Calculations on As-substituted 4H-SiC (P63mc, 2.08% of C atoms replaced, dopant density 1.0×10²¹ cm⁻³) (periodic array of neutral dopants, site beside 4 Si (hexagonal), at the undoped r2SCAN lattice, site symmetry 3m) with r²SCAN (remark: the same calculation in HSE06 missed its lab check; another form is close in energy, and other methods may prefer it) yield a spin–orbit coupling (SOC) correction to the optical mass for rigid-band filling of the pure host to the same electron density of 0.0 %. Calculations on a Zr atom (bonded to 4 Cl, and to 3 N of the surface) of intact adsorbed ZrCl4 on bare (0001) β-Si$_3$N$_4$ (coverage 0.67 × 10¹⁴ cm⁻²) with HSE06 ΔSCF on r²SCAN+rVV10 geometries (remark: not checked against measurements; the surface is metastable, as it has a lower form; less sure, as electrons probably drifted into a level that the hole pulls down; less sure for a transition metal in a compound) yield a Zr 3d5/2 BE shift from Zr with 4 bonded Cl neighbors in ZrCl$_4$ vapor of -1.73 eV. With r²SCAN+rVV10, we obtain for the band of the O-H stretch of OH bonded to Hf (one mode per cell) at the reacting site before the step O-H* + SiMe3(NMe2) → O-SiMe3* + HNMe2 on hydroxylated ($\bar{1}$11)-oriented monoclinic HfO$_2$ surface with 2.3 × 10¹⁴ terminal and 2.3 × 10¹⁴ bridging OH per cm² (cell area 1.3 nm²) an average length of the stretching bonds of 0.961 angstrom and a longitudinal Cartesian force constant between the bonded atoms of 49.7 eV/Å². Calculations on the gas-phase reaction SiF3(NH2) → SiF3 + NH2 with PBE0-D3(BJ) (remark: not checked against measurements) yield a ΔH$_{diss}$(298 K) of the bond of 479.4 kJ mol⁻¹ and a ΔS$_{rxn}$ at 298 K and 1 bar of 152 J/(mol K). With PBE0-D3(BJ), we obtain for the gas-phase reaction IrCp(C2Me2)(CO) → IrCp(CO) + butyne (C2Me2: 2-butyne, butyne: 2-butyne) (remark: not checked against measurements; a ground state's spin is unsure) a ΔH$_{diss}$(298 K) of the bond of 244.3 kJ mol⁻¹ and a ΔS$_{rxn}$ at 298 K and 1 bar of 191 J/(mol K). With ωB97M-V//ωB97X-D3(BJ), we obtain for the gas-phase dissociation Ag(MeCp)⁺ (rearranged) → Ag + MeCp⁺ (remark: not checked against measurements; a ground state's spin is unsure) a 0 K dissociation energy of 2.64 eV. With ωB97M-V//ωB97X-D3(BJ), we obtain for gaseous GeH(thf) (name: hydrido(tetrahydrofuran)germanium) (remark: not checked against measurements) an AIE of 5.75 eV. With ωB97M-V//ωB97X-D3(BJ), we obtain for the gas-phase ion-pair formation e⁻ + nHexNH2 → CH3CH2CH2CH2CH2CH2NH⁺ (rearranged) + H⁻ + e⁻ (parent molecule: hexylamine) (remark: not checked against measurements) a thermodynamic energy threshold E$_{thr}$ at 0 K of 8.52 eV. With r²SCAN+rVV10, we obtain for a surface Zr atom (bonded to 6 O, and to N of the adsorbate; 1.7 Å below the adsorbate-free surface's top heavy atom) beside the adsorbed product of the step OH* + aniline → NHPh* + H2O on hydroxylated monoclinic ZrO$_2$($\bar{1}$11) surface (4.5 bridging OH/nm²) (coverage 0.75 × 10¹⁴ cm⁻²) (remark: the product may have lower forms) a shortest Zr-O bond distance of 2.09 angstrom, a longest Zr–O bond length of 2.35 angstrom and a length of the Zr-N bond to the adsorbed species of 2.17 angstrom. With ωB97X-D3(BJ), we obtain for the gas-phase ligand exchange MoF5 + AlCl3 → MoClF4 + AlCl2F a length of the newly formed Mo–Cl bond in the first product of 2.21 angstrom, a Mayer bond order of the new Mo-Cl bond in the first product of 1.17, a q$_{Hirshfeld}$(Mo) in product 1 of 0.98 e, a newly formed Al–F bond distance in product 2 of 1.64 angstrom, a Mayer bond order between the newly bonded Al and F atoms in the second product of 1.15 and an Al Hirshfeld charge (product 2) of 0.64 e. With B2GP-PLYP-D3(BJ)//ωB97X-D3(BJ), we obtain for the unimolecular decomposition of ZrCl$_4$(CO)(g) to ZrCl$_3$(CO)(g) and Cl(g) (remark: not checked against measurements) a 0 K bond dissociation energy of 4.56 eV. Calculations on the asymmetric 61.9° grain boundary (1 -5 5)/(-7 -1 1) (Σ17) in bcc Nb with PBEsol (remark: not checked against measurements; may depend on the cell's size) yield a GBE of 1.13 J/m2. Calculations on the dissociation of cyclo[CH(SiCl$_2$)CHCHCHCH]* into cyclo[CH(SiCl)CHCHCHCH]* and Cl* on the Si-terminated IrSi(011) surface (axes b < a < c) with rev-vdW-DF2 (remark: this method missed its lab check) yield a reaction barrier measured from the adsorbed reactant of 0.40 eV. Calculations on the reaction O-H* + Ru(tmm)(CO)3 → O-Ru(CO)3(tmm·H)* (Ru(tmm)(CO)3 = tricarbonyl(trimethylenemethane)ruthenium) on amorphous MoO$_3$ with 4.1 OH/nm² (model of the native oxide on Mo) (surface cell area 1.46 nm², p = 10 Pa) with transition-state theory on optB88-vdW//r²SCAN+rVV10 (remark: r2SCAN+rVV10 missed its lab check on sticking probabilities; one patch of a glass that a learned potential made) yield an Arrhenius parameter E$_a$ for the rate constant from the adsorbed state at 250 °C of 0.82 eV, a log10 of the first-order rate constant for reaction of the adsorbed species, in s⁻¹, at 250 °C of 5.0, a log10(k_−1/s⁻¹) for the reverse step at 250 °C of 0.4 and a log10 of the forward turnover frequency in s⁻¹ at 250 °C, neglecting the reverse reaction of -0.4. Calculations on a Ga atom (neighbours O at 1.84, 1.87, 1.92, 2.07 and 2.09 Å; nearest metal Ga at 3.08 Å; 2.52 Å from the defect) at interstitial H (charge +1; as a hydroxyl; nearest metals Ga at 2.4 Å, Ga at 2.5 Å, Ga at 2.5 Å, Ga at 2.6 Å and Zn at 2.8 Å) in InGaZnO$_4$ (amorphous, low density, 5.24 g/cm³) with HSE06 ΔSCF on r²SCAN geometries (remark: not checked against measurements; a learned potential made the glass; without the cell's charged background, about 0.2 eV higher per unit of positive charge) yield a XPS chemical shift ΔE$_b$ of the Ga 2p level relative to its mean in the defect-free film of 0.69 eV. Calculations on tetragonal (P42/nmc) Hf0.5Zr0.5O2 with Ce on 12.5% of the cation sites (clamped to the polar phase's (111) plane at +2% biaxial strain, in its own lowest orientation, one quasi-random Hf14Zr14Ce4O64 cell) with r²SCAN+rVV10 (remark: the tetragonal cell is distorted, and is tetragonal only on average) yield an effective coordination number (ECN) of O of 3.3 and an average bond length of O of 2.159 angstrom. With TASK on r²SCAN geometries, we obtain for the extrinsic stacking fault on (0001) in Ge (space group P63/mmc) (repeated every 56 Å) (remark: not checked against measurements; a shift away from the gap comes only from the repetition) a theoretical BGN of -0.029 eV, a VBM shift relative to the perfect crystal of -0.021 eV and a conduction band minimum relative to that of the pristine bulk of 0.008 eV. Calculations on the conversion of adsorbed CCHCHO and adsorbed oxygen into adsorbed CCHCO and adsorbed OH on Ir(111) with optB88-vdW//rev-vdW-DF2 (remark: the same calculation in rev-vdW-DF2 missed its lab check) yield an energy barrier measured from the isolated adsorbed reactants of 1.93 eV. Calculations on an isolated pair of neutral Si atoms (lowest electronic state found, spin-unrestricted) with scalar-relativistic r²SCAN yield a net number of unpaired electrons at 0.7 Å of 0.00, a net number of unpaired electrons at 0.8 Å of 0.00, a net number of unpaired electrons at 0.9 Å of 0.00, a net number of unpaired electrons at 1 Å of 0.00, a net number of unpaired electrons at 1.1 Å of 0.00 and a net number of unpaired electrons at 1.2 Å of 0.00. With rev-vdW-DF2, we obtain for the band of the Si-Cl stretch of Cl bonded to Si (one mode per cell) at the reacting site before the step SiCl2(g) + Cl* → SiCl3* (at a surface Si atom) on Cl-covered Si(001)-2×1 (2.4 nm² cell) an ω$_{harm}$ of 528 cm⁻¹. Calculations on scission of surface-bound CCHC(O)CHC into surface-bound CCHCO and CHC on Ru(0001) with optB88-vdW//rev-vdW-DF2 (remark: not checked against measurements) yield a ΔE of reaction with adsorbates at infinite separation of 0.21 eV. With rev-vdW-DF2, we obtain for migration of O atoms through the bulk rhodium lattice (remark: the same calculation in r2SCAN missed its lab check) a relative stability of substitutional O (energy above the lowest-energy O state there) of 0.27 eV and an E(O_i) − E(most stable O state there) of 0.00 eV. Calculations on the gas-phase ion-pair formation e⁻ + BCl(OEt) → B(OEt)⁺ + Cl⁻ + e⁻ with CCSD(T)//ωB97X-D3(BJ) (remark: not checked against measurements) yield a thermodynamic energy threshold E$_{thr}$ at 0 K of 8.35 eV. With LC-ωPBE-D3(BJ)/SMD//B3LYP-D4 with no outer waters, we obtain for the aqueous conversion of [Bi(SO4)(H2O)6]⁺ (capped trigonal prismatic, singlet, ligand bound by 1 sulfuryl O) to [Bi(SO4)(H2O)7]⁺ (dodecahedral, singlet, ligand bound by 1 sulfuryl O) (balanced by liquid water; ligand, in any protonation state: sulfate) (remark: not checked against measurements) a Gibbs energy change under standard-state conditions at 25 °C of 7.3 kJ mol⁻¹.